{"compound": "Be2LaH7", "space_group": "R-3", "method": "r²SCAN", "net magnetic moment [μB per atom]": 0.00}
{"compound": "PbIrCa", "space_group": "Pnma", "method": "r²SCAN", "net magnetic moment [μB per atom]": 0.00}
{"compound": "VTcBr2Cl4", "space_group": "C2", "method": "r²SCAN", "net magnetic moment [μB per atom]": 0.00}
{"compound": "CaRbAs", "space_group": "P-6m2", "method": "r²SCAN", "net magnetic moment [μB per atom]": 0.00}
{"compound": "ZnSi2O2N2", "space_group": "R-3m", "method": "r2SCAN+rVV10", "net magnetic moment [μB per atom]": 0.00}
{"compound": "Pb3Tl2Se4", "space_group": "P-3m1", "method": "r²SCAN", "net magnetic moment [μB per atom]": 0.00}
{"compound": "Mn3W2B5", "space_group": "Amm2", "method": "r²SCAN", "net magnetic moment [μB per atom]": 0.23}
{"compound": "PbV3O10P", "space_group": "Pna21", "method": "r2SCAN+U", "remark": "the magnetic order is undecided", "net magnetic moment [μB per atom]": 0.13}
{"compound": "MnRb4Se3", "space_group": "Cc", "method": "r²SCAN", "net magnetic moment [μB per atom]": 0.00}
{"compound": "NbNiP2", "space_group": "Pnma", "method": "r²SCAN", "net magnetic moment [μB per atom]": 0.00}
{"compound": "NiCo2O5B", "space_group": "Pbam", "method": "r2SCAN+U", "net magnetic moment [μB per atom]": 0.33}
{"compound": "Gd4N3H2F", "space_group": "R3m", "method": "r²SCAN", "net magnetic moment [μB per atom]": 2.80}